Calculated properties

IrCl(CO)3 adsorbed on Ir(111) with a precoverage of 5.8 NH nm⁻², 1.03 nm² cell by rev-vdW-DF2 (remark: a bond is so stretched that an adsorbate may be little more than its pieces; the layer rearranges into a higher form than its reference, and a lower one may exist) => shortest bond from adsorbate Ir to surface Ir 2.65 Å, shortest bond from adsorbate C to surface Ir 2.00 Å, shortest bond from adsorbate Cl to surface Ir 2.42 Å, longest Ir-C bond length within the adsorbate 2.05 Å, longest C-O bond length within the adsorbate 1.19 Å